Computed values

dihafnium nitride [Pnnm], face: (1 1 1), rich: N | r2SCAN | surface energy of the most stable (111) termination in the N-rich limit 2.01 J/m^2 | work function Φ of the lowest-energy (111) surface termination at the N-rich limit 4.20 eV